Simulation summary

[r2SCAN on HSE06 geometries] ordered Hf0.5Zr0.5O2 (Pc, No. 7), W-for-Hf substitution, polar orthorhombic phase, Hf and Zr in alternate (001) planes, charge -2, spin 1, about C1 symmetry, nucleus: W with 6 O at 2.07 to 2.28 Å and 1 Zr at 2.87 Å, part of the defect and with the most spin (remark: transition-metal guests' couplings missed their lab check; this charge is never the stable one; the orbital term is left out, and may be large; the isotropic part lacks core polarization; in a test radical the isotropic part was over 25% off the all-electron value): axial hyperfine parameter b for ¹⁸³W (with A∥ = a + 2b) = 5.55 MHz